a-InGaZnO4 cooled at a rate of 3 × 10¹² K/s, O atom (bonded to 1 In, 2 Ga and 1 Zn; 3.39 Å from the defect) at interstitial H (charge -1; as H on metal; nearest metals Ga at 1.7 Å, Zn at 1.9 Å, Ga at 2.4 Å, Ga at 2.6 Å and Ga at 3.2 Å)
functional: LAK on r2SCAN geometries
remark: such values missed their lab check; a learned potential made the glass; usually not the lowest form at this charge
¹⁷O quadrupolar coupling constant C_Q: -2.04 MHz